According to RPBE//rev-vdW-DF2, CCHCO adsorbed on the Ir (211) facet (remark: the same calculation in rev-vdW-DF2 missed its lab check) has an E_form (ref. CH4(g), H2O(g), H2(g)) of 4.26 eV.